Calculations on a recoiling O atom in InGaZnO4 (layered, Ga/Zn-ordered structure, axes b < a < c, bonded to 1 Ga and 3 In, 182-atom cell at 0 K, kicked about 3° off [100], 62° from pointing at a bonded neighbour, on a line that passes 0.9 Å from the In atom 3.9 Å ahead) with r²SCAN molecular dynamics (remark: this method missed its lab check in oxides; may be off, as a trajectory didn't conserve energy well; may depend on the k-points and the cell's size) yield a displacement threshold energy E<sub>d</sub> for creating a stable defect of any kind of 13.7 eV and a displacement threshold energy E<sub>d</sub> for creating a Frenkel pair of any atom of 13.7 eV.